crystal  symmetry  case  method  result
Yb$_3$P$_2$S$_8$  P$\bar{3}$m1, #164  -  r²SCAN+rVV10  colour CIELAB (L*) 46; colour CIELAB (a*) 1; colour CIELAB (b*) 0.00; colour CIELAB (C*) 1
LaRh$_3$As$_2$  C2/m, #12  -  DFT (r2SCAN)  electrons per atom (filled shells, La 5d) 2.2; band centre from the Fermi level (filled shells, La 5d) -3.04 eV; electrons per atom (filled shells, La 4f) 0.2; band centre from the Fermi level (filled shells, La 4f) -2.04 eV; electrons per atom (filled shells, Rh 4d) 8.3; band centre from the Fermi level (filled shells, Rh 4d) -2.70 eV
K2TaF7  P21/c  -  DFT (r2SCAN)  mean Bader basin volume (K) 18.8 Å³; mean Bader basin volume (Ta) 8.6 Å³; mean Bader basin volume (F) 15.3 Å³
ZrNb4Mn5  P4/mmm  -  DFT (r2SCAN)  states at the Fermi level per eV per atom of its element (Zr 4d) 0.70; states at the Fermi level per eV per atom of its element (Nb 4d) 0.39; states at the Fermi level per eV per atom of its element (Mn 3d) 0.42
C8H12I2  C2/c  -  r²SCAN+rVV10  bulk modulus 9 GPa
KCu$_2$H$_3$Se$_2$O$_{10}$  C2/m, #12  -  DFT (r2SCAN)  bulk modulus 53 GPa
ZrSiP2  Pm  -  DFT (r2SCAN)  volume 17.0 Å³ per atom
Rb$_2$IrH$_7$  C2/c, #15  -  DFT (r2SCAN)  distance to the next valence band 0.00 eV
VP$_2$O$_6$  C2/c, #15  -  r²SCAN+U  electrons per atom (filled shells, V 3d) 3.5; band centre from the valence band top (filled shells, V 3d) -0.78 eV; electrons per atom (filled shells, P 3p) 0.9; band centre from the valence band top (filled shells, P 3p) -8.33 eV; electrons per atom (filled shells, O 2p) 4.8; band centre from the valence band top (filled shells, O 2p) -6.10 eV
TiNbO$_4$  C2/m, #12  -  hybrid DFT (HSE06)  calculated least direct gap 1.56 eV
Li$_4$SrSb$_2$  R$\bar{3}$m, #166  -  r²SCAN with spin–orbit coupling  valence spin splitting 0.00 meV; valence spin splitting coefficient α 0.00 eV Å; conduction spin splitting 0.00 meV; conduction spin splitting coefficient α 0.00 eV Å
V$_7$S$_8$  C2, #5  -  DFT (r2SCAN)  volume 16.1 Å³ per atom
Sc$_3$Te$_4$  Pbam, #55  -  r²SCAN+rVV10  reflectance (450 nm) 34 %; reflectance (550 nm) 36 %; reflectance (633 nm) 34 %; reflectance (650 nm) 34 %
LaCoRhGe$_2$  I$\bar{4}$m2, #119  -  DFT (r2SCAN)  log moment slope with log volume 1.70; hydrostatic bulk modulus 111 GPa
Sb$_2$O$_2$(Se$_2$O$_5$)(SeO$_3$)$_2$  Pc, #7  recoil-free γ-ray resonance absorption by antimony-121  DFT (r2SCAN)  mean isomer shift against InSb 8.49 mm/s
V5SiC2  I4/mcm  -  DFT (r2SCAN)  permittivity at 633 nm (ε1) 0.53; permittivity at 633 nm (ε2) 27
Co$_3$SnB  Pm$\bar{3}$m, #221  -  DFT (r2SCAN)  electrons per atom (filled shells, Co 3d) 7.9; band centre from the Fermi level (filled shells, Co 3d) -2.31 eV; electrons per atom (filled shells, Sn 5s) 1.4; band centre from the Fermi level (filled shells, Sn 5s) -8.58 eV; electrons per atom (filled shells, Sn 5p) 2.8; band centre from the Fermi level (filled shells, Sn 5p) -4.31 eV
Na$_3$Ga(SO$_4$)$_3$  R$\bar{3}$, #148  -  DFT (r2SCAN)  formation energy -1.83 eV per atom
Ta$_3$Mo$_4$  R$\bar{3}$m, #166  -  DFT (r2SCAN)  width of hyperbolic range 0.00 eV; mean interband ε2 from 800 to 2500 nm 41
TbYNBr$_3$  C2/m, #12  -  r²SCAN+rVV10  hole density of states mass 7.5 m_e; effective density of valence states at 300 K 5.1e+20 per cm³; distance to the next valence band 0.34 eV
LaPd2Al8  C2/m  -  DFT (r2SCAN)  mean Bader charge (La) 1.30 e; mean Bader charge (Pd) -3.33 e; mean Bader charge (Al) 0.67 e
Sr$_5$W$_3$O$_{14}$  Cc, #9  -  DFT (r2SCAN)  nearest neighbours (W–O) 1.82 Å; nearest neighbours (Sr–O) 2.41 Å
SnGeTe2  Pnma  -  r²SCAN with spin–orbit coupling  valence spin splitting 0.00 meV; valence spin splitting coefficient α 0.00 eV Å; conduction spin splitting 0.00 meV; conduction spin splitting coefficient α 0.00 eV Å
BaRuO$_4$  P2$_1$/c, #14  -  DFT (r2SCAN)  quadrupole coupling size (Ru) 55.9 MHz; highest NQR line (Ru) 15.6 MHz
V$_2$CrRu  P4/mmm, #123  -  DFT (r2SCAN)  permittivity at 633 nm (ε1) 18; permittivity at 633 nm (ε2) 37
Ca2GaAlO5  Cmc21  -  DFT (r2SCAN)  field gradient Vzz (Ga) 2.83 ×10²¹ V/m²; field gradient's asymmetry (Ga) 0.52; quadrupole coupling size (Ga) 11.7 MHz; highest NQR line (Ga) 6.10 MHz; field gradient Vzz (Al) 2.47 ×10²¹ V/m²; field gradient's asymmetry (Al) 0.41
TaZn  Cmme, #67  -  DFT (r2SCAN)  colour CIELAB (L*) 79; colour CIELAB (a*) 0.00; colour CIELAB (b*) 6; colour CIELAB (C*) 6
GaGeCl  Cmcm, #63  -  r²SCAN+rVV10  electron effective mass 0.18 electron masses
CsBS$_3$O$_{11}$  P2$_1$/c, #14  -  DFT (r2SCAN)  bulk over shear modulus 1.83; longitudinal sound speed 2.78 km/s; transverse sound speed 1.57 km/s; mean sound speed 1.74 km/s; Debye temperature 208 K; minimum lattice thermal conductivity 0.53 W/(m K)
Hf$_3$GeN$_2$  P6$_3$/mmc, #194  -  DFT (r2SCAN)  permittivity at 633 nm (ε1) -16; permittivity at 633 nm (ε2) 35
Tl$_3$YNp$_2$Te$_6$  C2/m, #12  -  r²SCAN+rVV10 shifted to the HSE06 gap  refractive index at 589 nm (perpendicular to the ab plane) 3.26; refractive index at 589 nm (along b) 3.54; refractive index at 589 nm (along a) 4.39
Ba3BiO6  P21/c  -  hybrid DFT (HSE06)  calculated band gap 0.00 eV